DFT results

When the point defect Cu_Zn in Cs2MgZn2Te4 [Ibam, #72] is calculated with r²SCAN, against HSE06's band edges, the dopant acceptor level above the valence-band top is 1.30 eV and the defect's deepest level, from the nearer band edge is 1.30 eV.
We ran r²SCAN+rVV10, against HSE06's band edges on Li on Be's site in MgZnBeTe3 [Cc] (remark: with a trapped carrier that spread in a larger cell) and found that its dopant acceptor level above the valence-band top is 0.20 eV and its defect's deepest level, from the nearer band edge is 0.20 eV.
When the point defect C_N in Li3Ga7Ge6N16 [P63, #173] is calculated with r²SCAN, against HSE06's band edges, the dopant acceptor level above the valence-band top is 0.46 eV and the defect's deepest level, from the nearer band edge is 0.46 eV.
When Se on Br's site in Li5Mg2Cd2ZnTe5Br5 [Pmm2] is calculated with r²SCAN, against HSE06's band edges, the dopant acceptor level above the valence-band top is 0.20 eV and the defect's deepest level, from the nearer band edge is 0.20 eV.
We ran a hydrogen-like model (on r²SCAN+rVV10's band mass) on the point defect N_O in AlOI [Pca21, #29] (remark: a hydrogen-like estimate) and found that its dopant acceptor level above the valence-band top is 0.22 eV and its defect's deepest level, from the nearer band edge is 0.22 eV.
When the point defect Sn_Sb in TlSbO2 [C2/c, #15] is calculated with r²SCAN+rVV10, against HSE06's band edges, the dopant acceptor level above the valence-band top is 0.68 eV and the defect's deepest level, from the nearer band edge is 0.68 eV.
We ran r²SCAN, against HSE06's band edges on Se on Br's site in LiCdTeBr [Pmn21] and found that its dopant acceptor level above the valence-band top is 0.52 eV and its defect's deepest level, from the nearer band edge is 0.52 eV.
We ran r²SCAN, against HSE06's band edges on the point defect Li_Zn in ZnInS2Cl [P-4, #81] and found that its dopant acceptor level above the valence-band top is 0.49 eV and its defect's deepest level, from the nearer band edge is 0.49 eV.
We ran r²SCAN, against HSE06's band edges on Cs on Ba's site in NiAs-type BaO [P63/mmc] and found that its dopant acceptor level above the valence-band top is 0.39 eV and its defect's deepest level, from the nearer band edge is 0.39 eV.
When the point defect P_S in Mg7GeSe2S6 [Fm-3m, #225] is calculated with r²SCAN+rVV10, against HSE06's band edges, the dopant acceptor level above the valence-band top is 0.69 eV and the defect's deepest level, from the nearer band edge is 0.69 eV.
We ran r²SCAN+rVV10, against HSE06's band edges on the point defect Li_Mg in ordered Mg0.5Cd0.5Te [I-42d, #122] and found that its dopant acceptor level above the valence-band top is 0.42 eV and its defect's deepest level, from the nearer band edge is 0.42 eV.
We ran r²SCAN, against HSE06's band edges on the point defect Li_Be in Mg3Be4Te7 [P21, #4] and found that its dopant acceptor level above the valence-band top is 0.39 eV and its defect's deepest level, from the nearer band edge is 0.39 eV.
When the point defect P_S in Cs3VS4 [Pnma, #62] is calculated with r²SCAN, against HSE06's band edges, the dopant acceptor level above the valence-band top is 2.00 eV and the defect's deepest level, from the nearer band edge is 0.88 eV.
When the point defect Al_Si in SiSe2 [P21/c, #14] is calculated with r²SCAN+rVV10, against HSE06's band edges, the dopant acceptor level above the valence-band top is 0.78 eV and the defect's deepest level, from the nearer band edge is 0.78 eV.